{"formula": "Bi₂RuFeO₆", "sg": "#12", "xc": "LDA", "density of states within about 0.2 eV of the Fermi level [states/eV per atom]": 0.711, "spin polarisation near the Fermi level [%]": -36.48, "largest spin moment on one atom [μB]": 3.189}
{"formula": "W2Ag", "sg": "Fmmm", "case": "+1.5% uniaxial strain along [100]", "xc": "SCAN", "density of states within about 0.2 eV of the Fermi level [states/eV per atom]": 0.672, "mean Fermi velocity [10⁵ m/s]": 5.472}